Calculations on HfNbO4 (I-4m2) with DFT-LDA yield a density of states within about 0.2 eV of the Fermi level of 0.829 states/eV per atom. Calculations on orthorhombic Co2Au3In2Bi intermetallic (Pmm2) (under 4 GPa) with PBEsol+DMFT yield a largest lasting moment of a d shell in the paramagnet of 1.020 μB, a largest instantaneous moment of a d shell of 1.616 μB and a mass enhancement of the quasiparticles of 2.791.